Calculated properties

Calculations on Al3Sc (space group Pm-3m) with r²SCAN + defect scattering theory (remark: not checked against measurements; this defect holds the excess only below a site fraction of about 1e-08 at 400 °C) yield a ρ0 per at.% excess Sc (dilute limit, Al vacancies) of 44.8 μΩ·cm.
With ωB97X-D3(BJ), we obtain for gaseous CuCp(N2)⁻ (doublet, anion of: (cyclopentadienyl)(dinitrogen)copper) (remark: the ion is at best metastable) a Cu Hirshfeld charge of 0.33 e, a Hirshfeld fragment charge of Cp of -0.70 e, a Hirshfeld charge on the dinitrogen ligand of -0.63 e, a Hirshfeld spin on Cu of 0.11, a total Hirshfeld spin population of the C5H5 fragment of 0.03 and a Hirshfeld spin population on the dinitrogen ligand of 0.86.
With HSE06 ΔSCF on r²SCAN+rVV10 geometries, we obtain for a surface Al atom (bonded to 3 N, and to F of the adsorbate; level with the adsorbate-free surface's top heavy atom; Al-N 1.81 to 1.90 Å, Al-adsorbate F 1.82 Å; one of 2 alike) beside intact adsorbed WF6 on bare, unpassivated (10-10) AlN (coverage 1.08 per nm²) (remark: its lab check passed, but had no case like this; partly dissociated, with a bond stretched by over 18%; at best metastable, as a reacted form is lower) an Al 2p3/2 binding energy shift relative to the substrate peak of 0.92 eV.
With r²SCAN on r²SCAN+rVV10 geometries, we obtain for the reaction Ta-O + HF → Ta-F + H-O of one molecule with one Ta-O bond in amorphous Ta2O5 (at one 2.01 Å bond picked for a low transition state, with the attacked Ta bonded to 5 O, and the leaving O to 3 Ta at angles of 100° and 141° to the bond) (remark: not checked against measurements; a learned potential made the glass; the search is unsure in glasses with a metal) an energy of the pre-reaction complex relative to the gas-phase molecule and the bare glass of -0.49 eV.
With transition-state theory on optB88-vdW//r²SCAN+rVV10, we obtain for H2 adsorbed on a full inhibitor layer of isopropanol (bound by iPrOH + OH* → C3H7O* + H2O; 3.6 per nm²) on amorphous Al2O3 with 7.2 OH per nm² (1.11 nm² cell, gas at 10 Pa) (remark: r2SCAN+rVV10 missed its lab check on layers' densities and losses; one patch of a glass that a learned potential made; the slab has a lower form) a log10 of the equilibrium fractional coverage by the intact molecule at 250 °C, ignoring reactions of -8.5.
With harmonic transition-state theory on rev-vdW-DF2, we obtain for Ni–ring bond cleavage on Si-terminated NiSi2(111) (Ni(cyclo[CCHCHCHCH])(CH2CHCH2)* → Ni(CH2CHCH2)* + cyclo[CCHCHCHCH]*) (remark: this method missed its lab check on barriers; the barrier may be far too high, as the path may not begin at the reactant's lowest pose) a log10(kf/s⁻¹) at 200 °C of 8.6, a log10(kf/s⁻¹) at 300 °C of 9.6, a log10(kf/s⁻¹) at 400 °C of 10.3 and a log10 of the reverse rate constant in s⁻¹ at 300 °C, per site at unit coverages of 4.0.
Calculations on an O atom (bonded to 1 Ga and 2 Zn; 3.40 Å from the defect) at interstitial H (charge -1; as H on metal; nearest metals Zn at 1.7 Å, Zn at 1.7 Å, Zn at 2.9 Å, Ga at 3.0 Å and Zn at 3.3 Å) in amorphous In-Ga-Zn oxide (In:Ga:Zn = 1:3:6) with HSE06 on r²SCAN geometries (remark: such values missed their lab check; a learned potential made the glass; usually not the lowest form at this charge; includes a lasting rearrangement of the glass; the sign means little, as η is near 1) yield a ¹⁷O quadrupole coupling constant (C_Q) of -4.27 MHz.
With r²SCAN, we obtain for the point defect V_O in C-type scandium oxide (in its lowest form at each charge) (remark: not checked against measurements) an Ω_rel at q = 0 of 0.2 Å3, a biaxial strain coefficient of the defect formation energy ((001) plane, tensile positive), lowest value over all orientations, charge state 0 of -10 meV/%, a largest (most positive or least negative) strain derivative of the formation energy among defect orientations, (001) biaxial tension, q = 0 of 7 meV/%, a dE_f/dε for uniaxial stress ∥ [110] (ε > 0 in tension, q = 0, min. over orientations) of -10 meV/% and a strain sensitivity of the defect formation energy under [110] uniaxial tensile stress, signed maximum over orientations (q = 0) of 3 meV/%.
Calculations on the gas-phase reaction SnCl(NMe2)3 → SnCl(NMe2)2 + NMe2 with CCSD(T)//PBE0-D3(BJ) (remark: not checked against measurements; the program warned about an electronic state) yield a bond dissociation energy at 298 K (as an enthalpy) of 274.2 kJ mol⁻¹.
With rev-vdW-DF2 on r²SCAN+rVV10 geometries, we obtain for one NO molecule in organosilicate glass (SiCOH) with CH2 as a quarter of its bridges (modelled as Si32C16O48H32) (at one cell's bottleneck, in a ring of 10 Si, 3 C and 7 O atoms, centred 1.62 Å from the nearest atom of the undisturbed glass, closest contact O to H 2.10 Å) (remark: not checked against measurements; the glass is a bond-switching model; the search can miss sites where the gas takes an electron or reacts) an energy barrier for permeation from the gas phase to the highest saddle point on the most favourable path through the glass of 0.69 eV and an Ea for diffusion (highest transition state on the easiest route through the glass vs. the most stable site) of 1.02 eV.
Calculations on MoO2Cl2 adsorbed on non-crystalline InGaZnO4 with 6.9 surface OH groups per square nanometer (1.16 nm² cell) with optB88-vdW//r²SCAN+rVV10 (remark: not checked against measurements; one patch of a glass that a learned potential made; the adsorbed molecule has a nearly broken bond; the slab has a lower form) yield an E_ads of the molecule (negative = bound) of -1.85 eV.
Calculations on the point defect B_i in molybdenum (Mo) (space group No. 229) with r²SCAN (remark: not checked against measurements) yield a formation energy relative to the most stable B site of 0.00 eV.
Calculations on Bi2Rb (space group No. 227) (r2SCAN structure) with r²SCAN (remark: without dispersion, so weakly bound layers or chains may lie too far apart) yield a ρ₀λ figure of merit in the constant-mean-free-path approximation of 14.8 ×10⁻¹⁶ Ω m².
Calculations on the exchange reaction CuCl(g) + SiH2Cl2(g) → CuH(g) + SiHCl3(g) with PW6B95-D3(BJ)//ωB97X-D3(BJ) (remark: not checked against measurements; the saddle lies below the separated products) yield a Δ‡H at 298 K (singlet PES, referenced to separated reactants) of 23.3 kJ mol⁻¹.
With r²SCAN+rVV10, we obtain for the reaction [C8H20NSi]* + Hf(NMe2)4 → NMe2* + [C8H20NSi]Hf(NMe2)3* (Hf(NMe2)4 = tetrakis(dimethylamido)hafnium) at a full inhibitor layer of butyl(dimethylamino)dimethylsilane (bound by SiMe2(nBu)(NMe2) → SiC8H20N* + ½ H2; 2.0 per nm²), less one molecule per cell, on pristine W(110) (1.48 nm² cell) (remark: not checked against measurements) an E(adsorbed products) − E(separated reactants) of -0.42 eV.
Calculations on gaseous Cu(O2CH)2 (name: bis(formato)copper) with r²SCAN-D4//ωB97X-D3(BJ) (remark: not checked against measurements) yield a vertical IP of 9.69 eV and an adiabatic IE of 9.25 eV.
With PBEsol ΔSCF on r²SCAN+rVV10 geometries, we obtain for a surface Si atom (bonded to 4 Ni and Si, and to Si of the adsorbate; 0.1 Å above the adsorbate-free surface's top heavy atom) beside intact adsorbed SiMeCl3 on bare NiSi(010), in the setting Pnma, whose b is the shortest axis (coverage 0.89 per nm²) (remark: its lab check passed, but had no case like this; the thin slab distorts; the surface is metastable, as it has a lower form; at best metastable, as a reacted form is lower) an EB(Si 2p3/2) (EF = 0, calibrated to one experimental line) of 99.45 eV and a Si 2p3/2 binding energy shift relative to the substrate peak of -0.31 eV.
Calculations on a Zn atom (neighbours O at 1.90, 1.92, 1.96 and 2.09 Å; nearest metal Ga at 2.99 Å) in amorphous mixed oxide of indium, gallium and zinc in the atomic proportions 2:3:1 (defect-free, quenched sample 1) with HSE06 ΔSCF on r²SCAN geometries (remark: not checked against measurements; a learned potential made the glass) yield a Zn 2p core-level shift (CLS) from the mean Zn binding energy in the pristine film of 0.14 eV.
Calculations on gaseous Mo(MeCp)(CO)⁺ (triplet, cation of: carbonyl(methylcyclopentadienyl)molybdenum) with r²SCAN-D4//ωB97X-D3(BJ) (remark: the singlet is spin-contaminated, so the true gap is probably about twice this) yield a ΔE_elec(singlet − triplet) of 0.33 eV.
With detailed balance with unit sticking on rev-vdW-DF2, we obtain for Rh(Me-amd)(CO)2 adsorbed on Al/Rh-terminated RhAl(110) (Me-amd: N,N'-dimethylacetamidinate) (remark: this method missed its lab check on binding energies) a lg(k_des/s⁻¹) at T = 200 °C of -11.5, a lg(k_des/s⁻¹) at T = 300 °C of -6.0 and a lg(k_des/s⁻¹) at T = 400 °C of -2.2.
With CCSD(T)//PBE0-D3(BJ), we obtain for the gas-phase reaction ZnH(SH) → Zn + H2S (remark: not checked against measurements) a one-step activation enthalpy at 298 K of 266.9 kJ mol⁻¹.
With HSE06-D3(BJ)//r²SCAN+rVV10, we obtain for the reaction [CH3O3S]* + Mo(CO)6 → [CH3O3S]Mo(CO)5* + CO at a full inhibitor layer of methanesulfonic acid (bound by MeSO3H + NH2* → CH3SO3* + NH3; 3.4 per nm²), less one molecule per cell, on a-Si3N4 surface bearing 4.3 NH2 groups and 4.3 NH groups per nm² (1.16 nm² cell) (remark: not checked against measurements; its edge-sharing tetrahedra may be unusually reactive; one patch of a glass that a learned potential made; the slab has a lower form) an ETS relative to the separated reactants of 0.89 eV, a ΔE‡ (from the adsorbed state) of 1.67 eV, an E(adsorbed products) − E(separated reactants) of 0.60 eV and a net reaction energy with reactants and products at infinite separation of 0.61 eV.
Calculations on SeSn3Zr5 (space group No. 193) (r2SCAN structure) with HSE06 + Boltzmann transport with a constant mean free path (remark: not checked against measurements) yield an orbital contribution to the transverse MR ratio (3-axis avg., B·λ = 100 T·nm) of 2.8 %, an orbital contribution to the transverse MR ratio (3-axis avg., B·λ = 1000 T·nm) of 77 %, a longitudinal orbital magnetoresistance Δρ/ρ at Bℓ = 100 T nm, averaged over three axes of 1.2 % and a longitudinal orbital magnetoresistance Δρ/ρ at Bℓ = 1000 T nm, averaged over three axes of 28 %.
With r²SCAN+rVV10//rev-vdW-DF2, we obtain for loss of one H atom from adsorbed CH2N to the surface, forming HCN* and H*, on Al-terminated CuAl2(001) (θ phase) (remark: the same calculation in rev-vdW-DF2 missed its lab check; the surface itself rearranges) a barrier height from the adsorbed reactant to the transition state of 1.40 eV.
With harmonic transition-state theory on RPBE//rev-vdW-DF2, we obtain for cleavage of iodine from surface-bound MoOI4, with MoOI3 and I both staying adsorbed, on Mo3Si(110) terminated by silicon a log10(kf/s⁻¹) at 200 °C of 11.0, a log10(kf/s⁻¹) at 300 °C of 11.2, a log10(kf/s⁻¹) at 400 °C of 11.4, a log10 of the reverse rate constant in s⁻¹ at 300 °C, per site at unit coverages of 4.0 and a log10 γ at 300 °C, γ = reaction probability per gas-surface collision of 0.0.
With r²SCAN, we obtain for aluminum on the gallium site with added hydrogen near the interface of a-HfO2 on a-InGa3Zn2O8 (1.1 Å into the amorphous InGa3Zn2O8 from interface 1) (remark: one site in one model; not checked against measurements) a binding energy of H relative to a free H atom (positive if bound), Fermi level at the VBM of amorphous InGa3Zn2O8 of 4.96 eV, a H binding energy with EF at midgap of a-InGa3Zn2O8 (free-atom reference, positive = bound) of 4.10 eV and a binding energy of H relative to a free H atom (positive if bound), Fermi level at the CBM of amorphous InGa3Zn2O8 of 3.25 eV.
Calculations on polar orthorhombic (Pca21) ZrO2 with uncompensated vacancies on 1.56% of the O sites ((111) film at 0% biaxial strain, Zr32O63 cell, single domain, axis 1 the long one and 3 along the polarization as counted from fluorite) with r²SCAN (remark: not checked against measurements) yield an out-of-plane d33,f of a substrate-clamped film of -2.33 pm/V.
Calculations on C on Si's site next to interstitial H in 4H-SiC (space group P63mc) (4H polytype, charge +1, on the Si site with 4 C at 1.88 to 1.89 Å) with r²SCAN yield a Bader charge of one C atom 0.8 Å from the defect center of -0.03 e, a mean Bader charge per atom for 3 C atoms lying 1.8 Å from the defect center of -1.81 e, a Bader charge of one C atom 1.9 Å from the defect center of -2.08 e, a mean Bader charge per atom for 3 Si atoms lying 2.9 Å from the defect center of 2.76 e, a mean Bader charge per atom for 5 Si atoms lying 3.0 Å from the defect center of 2.69 e and a Bader charge of one C atom 3.1 Å from the defect center of -2.73 e.
Calculations on the (111) facet of rhodium silicide (RhSi) (space group No. 62) (outer planes as cut: Rh/Si2/Rh/Si at depths of 0.0/0.1/0.3/0.4 Å, axes: 5.6 × 3.1 × 6.4 Å) with rev-vdW-DF2 (remark: not checked against measurements) yield a surface energy σ of 2.27 J/m².
With transition-state theory on HSE06-D3(BJ)//r²SCAN+rVV10, we obtain for (cyclopentadienyl)trimethoxohafnium adsorbed on a full inhibitor layer of (dimethylamino)trimethylsilane (bound by SiMe3(NMe2) + H* → SiC3H9* + C2H7N; 2.8 per nm²) on non-crystalline SiO2 with 4.1 surface OH groups per square nanometer (1.45 nm² cell) (remark: not checked against measurements; one patch of a glass that a learned potential made; the slab has a lower form; with estimated vibrations) an activation energy for molecular desorption from the Arrhenius equation at 250 °C of 0.65 eV, a lg(k_des/s⁻¹), molecular desorption, T = 150 °C of 10.5, a lg(k_des/s⁻¹), molecular desorption, T = 250 °C of 12.0 and a lg(k_des/s⁻¹), molecular desorption, T = 350 °C of 13.0.
With CCSD(T)//ωB97X-D3(BJ), we obtain for the gas-phase dissociative ionization e⁻ + GaBr3 → GaBr2⁺ + Br + 2 e⁻ (remark: not checked against measurements) a thermodynamic threshold energy at 0 K of 11.31 eV.
With r²SCAN+rVV10//rev-vdW-DF2, we obtain for atomic F adsorbed on Rh(111) precovered with 9.9 AlF per nm² (1.01 nm² cell) (remark: the same calculation in rev-vdW-DF2 missed its lab check on clean surfaces; the layer rearranges into a higher form than its reference, and a lower one may exist; the slab's lower magnetic state isn't used) an adsorption energy E_ads (negative = bound) of -2.11 eV and a ΔE_ads relative to the clean surface (positive = weaker adsorption) of 1.63 eV.